DFT results

## Ca2La3Ge3 in No. 193
r2SCAN, from the Fermi surface results
mean free-carrier plasma frequency ωpl: 1.23 eV

## ordered Ta0.5Nb0.5Te2 in No. 10
a sum over the Fermi surface (r2SCAN on LDA's structure, without spin-orbit coupling) results
mean free-carrier plasma frequency ωpl: 3.98 eV
ħω_p (minimum over directions): 2.91 eV
maximum directional plasma frequency ωp,max: 4.52 eV
√⟨v_F²⟩: 5.01 10⁵ m/s
ρλ figure of merit: 16.3 10⁻¹⁶ Ω m²
best-axis resistivity scaling figure of merit ρ0 × λ: 13.2 10⁻¹⁶ Ω m²

## TiVP in No. 62
r2SCAN, from the Fermi surface results
mean free-carrier plasma frequency ωpl: 2.75 eV

## Pd7Be in R3
r2SCAN, from the Fermi surface results
mean free-carrier plasma frequency ωpl: 2.10 eV

## Hf2In2CCl2 in No. 166
r2SCAN+rVV10, from the Fermi surface results
mean free-carrier plasma frequency ωpl: 5.47 eV

## Ti5Ru7Sb3 in No. 160
r2SCAN, from the Fermi surface results
mean free-carrier plasma frequency ωpl: 1.35 eV

## LaNi2Si2 in I4/mmm
r2SCAN, from the Fermi surface results
mean free-carrier plasma frequency ωpl: 4.62 eV

## Mn2Fe2N in No. 123
r2SCAN, from the Fermi surface results
mean free-carrier plasma frequency ωpl: 3.76 eV

## BaRhP in P213
r2SCAN, from the Fermi surface results
mean free-carrier plasma frequency ωpl: 2.29 eV

## Mn2FeH2 in No. 139
r2SCAN, from the Fermi surface results
mean free-carrier plasma frequency ωpl: 2.57 eV

## Rh4ZnB3 in No. 47
r2SCAN, from the Fermi surface results
mean free-carrier plasma frequency ωpl: 4.80 eV

## ZrIrSn in No. 189
r2SCAN+rVV10, from the Fermi surface results
mean free-carrier plasma frequency ωpl: 2.85 eV